Simulation summary

crystal; symmetry; case; functional; remark; result
MnPt6Ni5; P4/mmm; +2% biaxial strain in the (001) plane, other dimensions held; PET-OMat-S (machine-learned potential); -; "ΔE vs. the undeformed cell 10.04 meV/atom; average in-plane stress (tensile positive) 3.754 GPa"
lanthanum lutetium oxide; P3m1; +2% uniaxial strain along [0001], other dimensions held; r2SCAN; -; "ΔE vs. the undeformed cell 2.212 meV/atom; σ_uniaxial (tensile > 0) 2.998 GPa"
CoCu; P-6m2; +2.25% biaxial strain in the (10-10) plane, other dimensions held; PBEsol; doubtful; ΔE vs. the undeformed cell 12.60 meV/atom
La2WO6; I-42m; +2% biaxial strain in the (001) plane; PBE; -; "ΔE vs. the undeformed cell 4.860 meV/atom; average in-plane stress (tensile positive) 2.246 GPa"
Ni3Cu5; P2/m; +1.5% biaxial strain in the (010) plane, other dimensions held; EAM (force field); -; "ΔE vs. the undeformed cell 5.590 meV/atom; average in-plane stress (tensile positive) 4.980 GPa"
WMo3S6Se2; Pm; -0.5% uniaxial strain along [010]; PET-OMat-S+D3(BJ) (machine-learned potential); -; "ΔE vs. the undeformed cell 0.258 meV/atom; σ_uniaxial (tensile > 0) -0.945 GPa"
ordered Ge0.125Si0.875; R3m; -0.75% biaxial strain in the (0001) plane; MACE-MPA-0 (machine-learned potential); -; "ΔE vs. the undeformed cell 1.414 meV/atom; average in-plane stress (tensile positive) -1.471 GPa"
CsAuCuCl3; Ama2; +0.8% uniaxial strain along [100]; PET-MAD-S 1.6 (machine-learned potential); -; "ΔE vs. the undeformed cell 0.157 meV/atom; σ_uniaxial (tensile > 0) 0.213 GPa"